{"compound": "VCr₂P₃", "space_group": "Pnma", "system": "NSP calculation", "method": "r²SCAN", "D_calc [g/cm3]": 5.53, "E_coh [eV atom⁻¹]": 4.21, "D(EF) [per eV per atom]": 0.849}
{"compound": "BiFe₁₂O₁₉", "space_group": "Cmcm", "method": "r²SCAN+U", "D_calc [g/cm3]": 5.62, "formation energy with respect to competing phases [meV per atom]": 26}